Relaxed structures from a DFT study of the aqueous cleavage of the Si-Si bond of SiF3-SiH3 (a cluster model of silicon) by HF with H3O⁺; 3 further explicit waters, its parts already together

They can include metastable forms and fragments. Learned potentials proposed many of the starting structures.

The reactants' complex (4 F, 13 H, 4 O and 2 Si atoms, charge +1, singlet), relaxed in B3LYP-D4 in a continuum of water:
23
pbc="F F F"
F -0.155 -1.5 0.134
Si 0.557 -1.464 1.57
F 2.035 -0.892 1.328
F 0.816 -3.022 1.888
Si -0.669 -0.45 3.277
F 0.137 1.262 0.975
O 2.04 1.502 -0.897
O -1.25 -0.119 -2.566
O 1.345 -0.254 -2.487
O -1.815 1.382 -0.362
H -1.927 0.074 2.702
H 0.152 0.623 3.879
H -0.967 -1.494 4.288
H -0.758 1.315 0.385
H 1.672 0.494 -1.776
H 1.418 1.458 -0.132
H 2.925 1.336 -0.534
H -1.565 0.292 -3.39
H -1.672 -0.995 -2.539
H 1.605 -1.132 -2.153
H 0.327 -0.234 -2.533
H -1.676 0.818 -1.168
H -2.575 1.001 0.109

The products' complex (4 F, 13 H, 4 O and 2 Si atoms, charge +1, singlet), relaxed in B3LYP-D4 in a continuum of water:
23
pbc="F F F"
F 2.46 -2.822 -0.205
Si 1.689 -1.618 -1.074
F 0.402 -2.573 -1.341
F 0.903 -0.362 -1.957
Si -1.221 -1.146 1.932
F 2.859 -1.621 -2.199
O -1.48 0.509 -1.921
O 1.208 1.873 0.43
O -1.316 2.294 -0.095
O 1.73 -0.573 0.234
H -2.446 -1.434 2.721
H -1.589 -0.979 0.508
H -0.272 -2.276 2.075
H -1.492 3.195 -0.417
H -2.096 -0.2 -1.652
H -1.485 1.23 -1.184
H -0.551 0.115 -1.946
H 0.221 2.05 0.274
H -0.598 0.101 2.437
H -1.912 2.159 0.662
H 1.422 2.148 1.341
H 1.406 0.848 0.341
H 2.159 -0.915 1.035

An intermediate (4 F, 13 H, 4 O and 2 Si atoms, charge +1, singlet), relaxed in B3LYP-D4 in a continuum of water:
23
pbc="F F F"
F 0.187 -1.338 1.308
Si 1.528 -0.354 1.927
F 2.851 0.559 2.444
F 2.149 -1.716 2.582
Si -0.068 1.001 2.98
F 2.012 -0.155 0.349
O -1.39 1.528 -1.017
O -0.14 -1.622 -2.705
O -1.541 -1.052 -0.546
O 0.883 0.641 -1.925
H -0.938 1.627 1.947
H -0.936 0.167 3.853
H 0.532 2.083 3.802
H -1.092 -1.398 -1.382
H -1.356 2.091 -0.224
H -2.011 1.956 -1.63
H 0.568 -0.233 -2.337
H -0.591 -1.66 -3.566
H 0.445 -2.398 -2.672
H -1.625 -0.054 -0.681
H -0.879 -1.178 0.205
H 1.374 0.389 -1.1
H 0.039 1.114 -1.613

The products' complex (4 F, 13 H, 4 O and 2 Si atoms, charge +1, singlet), relaxed in B3LYP-D4 in a continuum of water:
23
pbc="F F F"
F -1.506 -3.164 2.035
Si -1.033 -1.747 1.329
F 0.168 -2.476 0.528
F -0.678 -1.043 2.74
Si 0.312 -2.078 -2.776
F -2.51 -1.471 0.731
O 0.977 2.952 0.656
O -1.477 2.216 0.891
O 1.981 0.622 0.231
O -0.519 -0.224 0.437
H 0.309 -1.979 -4.258
H 1.189 -1.019 -2.223
H -1.072 -1.901 -2.275
H 1.456 2.067 0.453
H 1.107 3.557 -0.098
H -0.025 2.745 0.741
H 2.375 0.445 -0.641
H -1.872 2.388 1.763
H -2.103 2.572 0.238
H 0.456 -0.008 0.367
H 2.631 0.32 0.888
H 0.825 -3.412 -2.38
H -0.991 0.638 0.622
